Computed values

Task: estimate the r²SCAN+rVV10 result for AuBiCl₆Na₂ [P1].
Answer: average Bader charge of Na 0.89 e, average Bader charge of Bi 1.73 e, average Bader charge of Au 0.35 e and average Bader charge of Cl -0.64 e

Q: What does r²SCAN+rVV10 give for Ac₂Br₂CdN₂ [C2/m]?
A: The electron mass parallel to the b-axis is 0.31 m₀, the effective mass mn* for electrons 15° away from [101̄] is 0.35 m₀ and the effective mass mn* for electrons 10° away from [101] is 0.62 m₀.

Q: What does DFT (r2SCAN) give for In₉Ru₄Y₁₁ [Cmmm]?
A: The yttrium 4d density of states at the Fermi energy per eV per yttrium atom is 0.53, the ruthenium 4d density of states at the Fermi energy per eV per ruthenium atom is 0.54, the indium 5s density of states at the Fermi energy per eV per indium atom is 0.031 and the indium 5p density of states at the Fermi energy per eV per indium atom is 0.23.

Task: estimate the DFT (r2SCAN) result for the 99Ru Mössbauer effect in BaCGa₂Ru₂ [P4/mmm].
Answer: chemical isomer shift of Ru relative to ruthenium metal -0.39 mm/s, Ru quadrupole coupling constant -0.27 mm/s, main component Vzz of the EFG tensor at Ru -3.51 ×10²¹ V/m² and quadrupole asymmetry parameter for ruthenium 0.71

Q: What does DFT (r2SCAN) give for MgGaRhO4 [P4122]?
A: The minimum Mg–O interatomic distance is 1.98 Å, the minimum Ga–O interatomic distance is 1.99 Å and the minimum Rh–O interatomic distance is 2.05 Å.

Task: estimate the DFT (r2SCAN) result for Sc3Zr3RhTe2 [P-62m].
Answer: minimum Zr–Rh interatomic distance 2.67 Å, minimum Sc–Te interatomic distance 3.03 Å and minimum Zr–Te interatomic distance 3.03 Å

Task: estimate the DFT (r2SCAN) result for AlPd₃Y₃ [Cmcm].
Answer: plasma frequency 3.12 eV, rms band velocity at the Fermi level 4.06 ×10⁵ m/s, ρ·λ 22.4 ×10⁻¹⁶ Ω m², smallest intraband plasma frequency 1.93 eV, ωp,max 4.44 eV and figure of merit ρλ along the optimal transport axis 11.8 ×10⁻¹⁶ Ω m²

Q: What does DFT (r2SCAN) give for AsCrPd₅ [P4/mmm]?
A: The elastic tensor component C11 is 218 GPa, the elastic tensor component C12 is 139 GPa, the elastic tensor component C13 is 126 GPa, the elastic tensor component C33 is 224 GPa, the elastic tensor component C44 is 66.8 GPa and the elastic tensor component C66 is 80.0 GPa.

Task: estimate the DFT (r2SCAN) result for Pd₉Rh₄Ti₁₁ [Cmmm].
Answer: net spin moment 0.0 μB per atom

Q: What does hybrid DFT (HSE06) give for Cs₂SeSiTe₂ [C2/m]?
A: The calculated smallest direct gap is 2.53 eV, the calculated band gap including spin-orbit coupling is 2.41 eV and the calculated direct band gap with SOC is 2.41 eV.

Q: What does r²SCAN shifted to the HSE06 gap give for Sr4MnN4 [P-1]?
A: The refractive index at 589 nm for light polarized at 43° to a is 2.21, the refractive index at 589 nm for light polarized at 47° to a is 2.58 and the refractive index at 589 nm at 32° to the c axis is 2.68.

Q: What does DFT (r2SCAN) give for Ba2LaAu6 [P6/mmm]?
A: The elastic tensor component C11 is 106 GPa, the elastic tensor component C12 is 83.1 GPa, the elastic tensor component C13 is 38.6 GPa, the elastic tensor component C33 is 60.3 GPa and the elastic tensor component C44 is 18.3 GPa.

Task: estimate the DFT (r2SCAN) result for MgIr2Ga [P4/mmm].
Answer: reflectance (λ = 450 nm) 46 %, reflectance (λ = 550 nm) 46 %, reflectance (λ = 633 nm) 45 % and reflectance (λ = 650 nm) 44 %

Task: estimate the r²SCAN+U result for Sr2ScCrO6 [C2/m].
Answer: 3d-projected electron count per Sc site in the occupied bands 1.3, band center ε_3d − E_VBM of occupied Sc states -3.12 eV, 3d-projected electron count per Cr site in the occupied bands 3.9, band center ε_3d − E_VBM of occupied Cr states -4.06 eV, 2p-projected electron count per O site in the occupied bands 5.0 and band center ε_2p − E_VBM of occupied O states -2.57 eV

Q: What does DFT (r2SCAN) give for Ag₂BaGa₆ [Immm]?
A: The main component Vzz of the EFG tensor at Ba is -5.55 ×10²¹ V/m², the quadrupole asymmetry parameter for barium is 0.46, the absolute value of eQV_zz/h at the barium nucleus is 31.7 MHz, the max. NQR freq. (Ba) is 16.4 MHz, the main component Vzz of the EFG tensor at Ag is -4.82 ×10²¹ V/m² and the quadrupole asymmetry parameter for silver is 0.55.

Task: estimate the DFT (r2SCAN) result for Ba6Ir5O16 [Cmce].
Answer: barium 5d density of states at the Fermi energy per eV per barium atom 0.038, iridium 5d density of states at the Fermi energy per eV per iridium atom 0.75 and oxygen 2p density of states at the Fermi energy per eV per oxygen atom 0.19

Task: estimate the r²SCAN shifted to the HSE06 gap result for K₂Mo₂O₁₁Se₂ [Pnma].
Answer: real part of the refractive index for E ∥ a at 589 nm 2.12, b-axis refractive index at 589 nm 2.08 and RI at 589 nm (along c) 1.96

Task: estimate the r²SCAN+U result for Sr10MnRu4O20 [I4/mmm].
Answer: avg. Bader vol. (Sr) 16.2 Å3, avg. Bader vol. (Mn) 6.8 Å3, avg. Bader vol. (Ru) 10.1 Å3 and avg. Bader vol. (O) 13.3 Å3

Task: estimate the DFT (r2SCAN) result for TlMgRuF6 [Cm].
Answer: main component Vzz of the EFG tensor at Mg -1.13 ×10²¹ V/m², quadrupole asymmetry parameter for magnesium 0.52, absolute value of eQV_zz/h at the magnesium nucleus 5.45 MHz and max. NQR freq. (Mg) 1.56 MHz

Q: What does r²SCAN+rVV10 give for Cl₈Na₃Os [C222]?
A: The minimum Os–Cl interatomic distance is 2.31 Å and the minimum Na–Cl interatomic distance is 2.59 Å.

Task: estimate the DFT (r2SCAN) result for Co₂InNNi [P4/mmm].
Answer: net spin moment 0.4 μB per atom

Q: What does hybrid DFT (HSE06) give for Cs₃NaO₉Os₂ [P6₃/mmc]?
A: The calculated smallest direct gap is 0.91 eV.

Q: What does DFT (r2SCAN) give for Ge₂MnNiSc [I4̄m2]?
A: The shortest Ge–Ge bond length is 2.40 Å, the minimum Mn–Ge interatomic distance is 2.41 Å, the minimum Ni–Ge interatomic distance is 2.41 Å and the minimum Sc–Ge interatomic distance is 2.98 Å.

Q: What does DFT (r2SCAN) give for IrLa₂Ni₃Si₄ [P4mm]?
A: The avg. Bader vol. (La) is 19.6 Å3, the avg. Bader vol. (Ni) is 14.7 Å3, the avg. Bader vol. (Ir) is 23.8 Å3 and the avg. Bader vol. (Si) is 14.7 Å3.